Calculated properties

- PtV2(110) surface [I4/mmm], 9.3 Å thin film: GAM work function 4.34 eV
- Ga2Ti6As(10-10) surface [P-62m], 12.1 Å thin film: r2SCAN meta-GGA work function 4.09 eV
- Zr2Sr2Sb2OF2(100) surface [I4/mmm], 6.5 Å thin film: r2SCAN meta-GGA work function 2.99 eV
- Pd6Ge2Sb(10-10) surface [P-62m], 12.3 Å thin film: HSE06 hybrid DFT work function 4.54 eV
- Pd3Fe(100) surface [I4/mmm], 7.7 Å thin film: r2SCAN meta-GGA work function 4.69 eV
- Ru2NiCu [P4/mmm], (110) surface, 9.0 Å film: vdW-DF3-opt2 work function 5.12 eV
- W8V(100) surface [I4/mmm], 14.1 Å thin film: r2SCAN meta-GGA work function 4.19 eV
- AgNbTaS4 [P3m1], freestanding sheet, 1 ML: r²SCAN+D3(BJ) (remark: doubtful) work function 5.95 eV
- MoV10(001) surface [C2/m], 16.8 Å thin film: HSE06 hybrid DFT work function 3.88 eV
- Hf2CoNi6, (001) film, about 12 Å thick (on the ordered crystal's own axes): DFT (PBEsol) work function 5.00 eV
- Ti2As(001) surface [I4/mmm], 21.1 Å thin film: r²SCAN+rVV10 work function 3.21 eV
- AuCu2Zn [I-4m2], (100) surface, 5.6 Å film: r²SCAN+rVV10 work function 4.62 eV
- Ag2LaSrGe2(11-20) surface [P-3m1], 9.1 Å thin film: EV93 work function 3.18 eV
- Al2Zn2Sm(100) surface [I4/mmm], 6.2 Å thin film: DFT (PBEsol) (remark: not the ground state) work function 3.84 eV
- ZnAgSr2(110) surface [P4/mmm], 8.2 Å thin film: r²SCAN+SOC work function 2.73 eV
- VWZr2C4, (11-20) slab, approx. thickness 8 Å, Hf instead of the outermost Zr: HSE12s work function 3.69 eV
- TiAl2 [I41/amd], (001) surface, 6.0 Å film: DFT-LDA work function 4.38 eV
- Al2In3Ti3, (10-10) slab, film thickness ~13 Å, plane indexed on the ordered lattice: DFT (PBEsol) work function 3.94 eV
- Pt2Nb, (110) slab, ~10 Å thick: r2SCAN meta-GGA work function 4.85 eV
- Sn6SSe5(010) surface [C2/m], 6.3 Å thin film: HSE06 hybrid DFT work function 4.55 eV
- Co2WTi3(110) surface [P4/mmm], 8.6 Å thin film: HSE06 hybrid DFT work function 4.40 eV
- Rh2MgSi(001) surface [Cmcm], 14.0 Å thin film: r2SCAN meta-GGA work function 3.95 eV
- PtSr2Ba3, (100) slab, film thickness ~9 Å, plane indexed on the ordered lattice: DFT (PBEsol) work function 2.51 eV
- PdZrSb2, (100) film, about 8 Å thick (on the ordered crystal's own axes), with Sn for the outermost Sb: HSE06 hybrid DFT work function 4.25 eV